{"compound": "Si dangling bond (backed by three O) with added H near the interface of SiO2 on Si(001) (model 4)", "system": "3.3 Å into the amorphous SiO2 from interface 1", "method": "HSE06", "remark": "one site in one model; a lower structure may be missing; this method missed its lab check", "binding energy (positive if bound) relative to a free H atom (charge 0 before and after) [eV]": 4.23, "binding energy (positive if bound) relative to a free H atom (Fermi level at the CBM of Si) [eV]": 4.23}